## CaGe3Se4 (Pm)
B3LYP results
ΔH_f: -0.7 eV per atom

## Ta7W intermetallic (#229)
r2SCAN meta-GGA results
net spin moment: 0.0 μ_B/atom

## CsGaP2 (P21), temperature: 300
r2SCAN meta-GGA results
LTC in the direction of easiest heat flow at 300 K from the phonon Boltzmann equation at the r2SCAN level: 2.24 W m⁻¹ K⁻¹
κ_L (avg., isotopically pure, 300 K, r2SCAN-BTE): 1.75 W m⁻¹ K⁻¹
four-phonon contribution to the total scattering rate of heat-carrying phonons at 300 K (BTE, r2SCAN): 7.8 %
mean free path above which phonons carry half of the heat at 300 K (Boltzmann transport, r²SCAN): 15.5 nm
phononic thermal conductivity κ_ph parallel to the crystallographic a axis at 300 K from the BTE at the r2SCAN level: 2.24 W m⁻¹ K⁻¹
κ_ph(300 K) parallel to b from the Peierls–Boltzmann equation at the r²SCAN level: 2.19 W m⁻¹ K⁻¹

## silver gold iodide AgAuI2 (#72)
HSEsol results
volume per atom: 36 Å^3/atom

## CoSbS (P213), (100) surface, no spin
r2SCAN+rVV10 results
VBM depth below vacuum: 5.0 eV

## MoRe4N3 (P63/mmc)
r2SCAN meta-GGA results
net spin moment: 0.0 μ_B/atom

## Sn(NH3)ICl (P1)
rev-vdW-DF2 results
ΔH_f: -0.6 eV per atom

## Cs2Rb2Ag2In5GaTe12 (#15)
r2SCAN meta-GGA results
ρ: 4.94 g/cm³
energy relative to the most stable decomposition products: 1 meV/atom
E_coh: 2.85 eV per atom

## copper indium oxide Cu3InO6 (#65)
r2SCAN+U results
ρ: 6.40 g/cm³
energy relative to the most stable decomposition products: 112 meV/atom

## sodium lanthanum iron oxide NaLa2FeO6 (#14)
r2SCAN+U results
maximum local moment m_max: 2.69 μB
J_s: 0.00 T
energy gain of the FM state over the most stable alternative spin configuration: -2 meV per magnetic atom

## Rb7Hf2Re3O12(BO3)4 (#143)
HSE06 hybrid DFT results
calculated lowest direct bandgap: 1.33 eV

## TaOBr2 (#12)
vdW-DF-cx results
volume per atom: 23 Å^3/atom

## potassium praseodymium tin telluride KPrSnTe3 (#156), (11-20) surface
r2SCAN+rVV10 results
γ_surf: 0.6 J/m2

## Ir3Ga4Al (P-4n2)
r2SCAN meta-GGA results
ΔH_f: -0.6 eV per atom

## barium strontium hafnium nitride BaSr2Hf6N9 (#164)
r2SCAN meta-GGA results
photon-energy span of the optically clear window above the lowest-lying plasmon mode: 0.00 eV
width of the energy window where the principal components of Re ε differ in sign: 0.00 eV
C* value in CIELAB colour space: 29
color coordinate L*: 34
a*: 18
b* value: -23

## Rb10Cu2Cd3Sn3Sb2 (#63)
HSE06 hybrid DFT results
calculated E_gap: 0.7 eV